First-principles data

compound & space group & system & theory & remark & result \\
\hline
monoclinic HfO2 & P21/c & Ca on Hf's site next to Sn on Hf's site, charge -2, atom: Sn with 6 O at 1.97 to 2.15 Å, part of the defect & HSE06 ΔSCF on r2SCAN geometries & such values missed their lab check, which had only other elements & Sn 3d core-level shift with respect to Sn_Hf in the 0 charge state -0.53 eV \\
zinc-blende GaAs & F-43m & N on As's site next to Sn on Ga's site, charge -1, atom: Sn with 3 As at 2.70 to 2.71 Å and 1 N at 2.80 Å, part of the defect & r2SCAN ΔSCF & such values missed their lab check, which had only other elements; one k-point can split like atoms by about 0.3 eV & Sn 3d core-level shift with respect to Sn_Ga in the +1 charge state -1.53 eV; initial-state contribution to the Sn 3d core-level shift relative to substitutional Sn on the Ga site in charge state +1 -1.55 eV; final-state contribution to the Sn 3d core-level shift relative to Sn on the Ga site in charge state +1 0.02 eV \\